DFT results

HSE06 hybrid DFT predicts that the beryllium-vacancy pair (Be_Ga–V_As) in CuAu-type InGaAs₂ (ordered alloy, ground-state structure in each charge state) (remark: not checked against measurements) has a change in formation energy at a hydrostatic volume change of +1.5% (charge +2, Fermi level at the valence band top) of -80 meV, a change in formation energy at +2% biaxial strain in the (001) plane (charge +2, Fermi level at the valence band top) of -202 meV and a change in formation energy at +1% strain under uniaxial stress along [100] of the tetragonal cell in the most favourable orientation (charge +2, Fermi level at the valence band top) of -34 meV.